Calculated properties

formula & symmetry & observed & functional & result \\
\hline
NiInGa4 & P21/m & - & DFT-r2SCAN & real relative permittivity (n² − k²) at 633 nm -21; ε$_2$ at 633 nm 29 \\
NaFePO4 & Pnma & - & r2SCAN+U & principal component of the electric field gradient at the sodium site -0.94 ×10²¹ V/m²; quadrupole asymmetry parameter for sodium 0.97; magnitude of C$_Q$(Na) 2.36 MHz; highest Na NQR frequency 1.35 MHz; principal component of the electric field gradient at the iron site 12.2 ×10²¹ V/m²; quadrupole asymmetry parameter for iron 0.48 \\
C$_{13}$H$_{11}$BrO$_5$ & #2 & - & r2SCAN+rVV10 shifted to the HSE06 gap & refractive index at 589 nm at 27° to the c axis 1.56; refractive index at 589 nm for light polarized at 16° to a 1.82; refractive index at 589 nm nearly normal to the ac plane 2.14 \\
K3Cu3Ta2S8 & C2/c & - & r2SCAN+rVV10 & electron effective mass along [010] 2.2 m_0; electron effective mass m* along a direction tilted 10° from the reciprocal axis a* 4.1 m_0; effective mass m$_n$* for electrons 10° away from the c axis 16 m_0 \\
CsLiZnS2 & I-4m2 & - & DFT-r2SCAN & Li–S nearest-neighbor distance 2.40 Å; Zn–S nearest-neighbor distance 2.40 Å; Cs–S nearest-neighbor distance 3.64 Å \\
Cu$_3$Li$_2$O$_8$Sb & #148 & - & DFT-r2SCAN & Cu–O nearest-neighbor distance 1.84 Å; Sb–O nearest-neighbor distance 1.99 Å; Li–O nearest-neighbor distance 2.02 Å \\
lithium orthotitanate (Li$_4$TiO$_4$) & #63 & - & DFT-r2SCAN & effective electron mass in the c direction 3.8 m_0; electron effective mass along [010] 14 m_0; conduction-band effective mass along a 26 m_0 \\
titanium tetrafluoride (TiF$_4$) & #2 & TiF4 (Pnma): formation enthalpy = -1649.3 kJ/mol, or -3.4188 eV/atom (298.15 K) & r2SCAN+rVV10 & formation enthalpy -3.62 eV atom⁻¹ \\